DFT results

rhombohedral ScGaN2 (R-3m)
functional: optB88-vdW
volume: 11 Å³/atom

In2Ga2AlP5 (Cm), +2% biaxial strain in the (010) plane
functional: PET-OMat-S (machine-learned potential)
volume: 24 Å³/atom